| Formula | Space group | Method | V_MLIP (MLIP-relaxed geometry, not DFT-relaxed) [A^3/atom] | MLIP formation energy (MLIP-relaxed structure, no DFT relaxation) [eV/atom] | Energy relative to competing phases from a machine-learning potential, on a geometry optimized with the potential but not with DFT [meV atom⁻¹] | observed |
|---|---|---|---|---|---|---|
| Ba1 Co1 O6 Te1 | P312, No. 149 | a learned potential, on a structure that the potential relaxed and DFT didn't | 14.16 | -1.707 | 20 | - |
| Na₆Si₂O₇ (sodium pyrosilicate) | P-1, No. 2 | a learned potential, on a structure that the potential relaxed and DFT didn't | 13.64 | -2.439 | 60 | Na6Si2O7 (phase not stated): formation enthalpy = -3583 kJ/mol (298 K) |
| Rb-Au-Pb compound Rb₂Au₂Pb | I4₁/amd, No. 141 | a learned potential, on a structure that the potential relaxed and DFT didn't | 38.99 | -0.046 | 165 | - |
| manganese vanadium oxide (MnV₂O₅) | Cmcm, No. 63 | a learned potential, on a structure that the potential relaxed and DFT didn't | 11.37 | -2.395 | 33 | - |